compound, system, theory, remark, result
amorphous Zr18.18Al18.18O63.64, "C in an interstitial position, ⟨…⟩ over sites", HSE06, this method missed its lab check; a learned potential made the glass, "vertical (Franck–Condon) 0 → +1 transition level above the VBM 1.77 eV; vertical charge transition level below the CBM, charge 0 to +1 3.50 eV; vertical (Franck–Condon) -1 → 0 transition level above the VBM 1.90 eV; vertical charge transition level below the CBM, charge -1 to 0 3.37 eV; vertical (Franck–Condon) -1 → -2 transition level above the VBM 4.89 eV; vertical charge transition level below the CBM, charge -1 to -2 0.38 eV"
amorphous 84SiO2-16CaO (mol%), -, r²SCAN with HSE06's shift, a learned potential made the glass, calculated band gap energy by the Tauc method 6.869 eV; n (λ = 633 nm) 1.507
amorphous 85.7SiO2-10.3P2O5-4Al2O3 (mol%), -, r²SCAN with HSE06's shift, a learned potential made the glass, calculated band gap energy by the Tauc method 7.761 eV; n (λ = 633 nm) 1.476
amorphous Si44B37P19 oxide, -, r²SCAN+rVV10, a learned potential made the glass, mass density (ρ) 2.127 g/cc; E 46.674 GPa; mean cation coordination number 3.676; mean bond length ⟨d⟩ 1.530 Å; formation energy per atom -2.660 eV/atom